First-principles data

According to HSE06, Y2AsSb (P3m1, trigonal) (remark: doubtful: it includes the strain energy of another functional's geometry) has a relative energy E_rel (reference: P63/mmc ordering) of 36.56 meV atom⁻¹.